With r2SCAN meta-GGA, we obtain for the yttrium indium gallium oxide Y8InGa3O2 (Pm) a density ρ of 5.073 g/cm^3, an average nearest-neighbor distance ⟨dNN⟩ of 2.431 Å, a unit-cell parameter a of 6.440 Å, a cell parameter along the b axis of 6.790 Å, a c-axis lattice parameter of 8.446 Å and a β angle of the conventional unit cell of 108.9 °. With r²SCAN+D3(BJ)-ATM, we obtain for the (11-20) facet of rubidium thallium sulfide RbTlS (P3m1) (4.3 Å film) a VBM depth below vacuum of 3.76 eV. Calculations on S_P (next to 1 B) in InAlBP3 (P3m1) (1 in 27) with DFT-LDA (remark: doubtful: it includes the strain energy of another functional's geometry) yield an energy of substitution of -0.19 eV. With r2SCAN meta-GGA, we obtain for Zn_Al in titanium aluminum nitride Ti6Al2N (P-3m1) (1 in 6) an energy of substitution of 0.71 eV. With rVV10, we obtain for Sb_Ge in PdGeSe4 (P-1) (1 in 6) a unit-cell parameter a of 3.747 Å, a cell parameter along the b axis of 6.143 Å, a c-axis lattice parameter of 6.464 Å, a mean distance between the dopant and its 6 nearest neighbours of 2.746 Å and a per-atom volume change ΔV/V0 of 1.242 %. With HISS, we obtain for the (110) facet of Nb-V-Au compound Nb2VAu (P4/mmm) (6.8 Å film) a mean density of states in a window of roughly ±0.2 eV centred on EF of 0.472 states/eV per atom. With r²SCAN+D3(BJ)-ATM, we obtain for As substituting for O (4-fold site) in orthorhombic LaYO3 (Pnma) (1 in 24) an energy of substitution of 7.59 eV. With HSE06 hybrid DFT, we obtain for the (11-20) surface of Zr4C2SbS (P-6m2) (5.1 Å film) (remark: doubtful: it includes the strain energy of another functional's geometry) an E_surf of 2.04 J m-2.